Simulation summary

Calculations on Al2GeO5 in No. 63 with PET-MAD-S 1.6+D3(BJ) (machine-learned potential) yield a K0 of 212 GPa.
With GFN1-xTB (tight binding), we obtain for Ag2MgI4 in No. 111 a K0 of 15 GPa.
Calculations on KMg4Sb3 in No. 166 with WC yield a K0 of 30 GPa.
With DFT (PBEsol), we obtain for CaCdZn2S4 in Amm2 a K0 of 61 GPa.
With DFT (PBEsol), we obtain for IrPt2Ni in No. 47 a K0 of 294 GPa.
With rev-vdW-DF2, we obtain for SrRh3Ga2 in No. 191 a K0 of 129 GPa.
Calculations on CsNaWCl6 in No. 149 with DFT (PBEsol) yield a K0 of 12 GPa.
Calculations on BaPd2Al3 in No. 191 with DFT (PBEsol) yield a K0 of 89 GPa.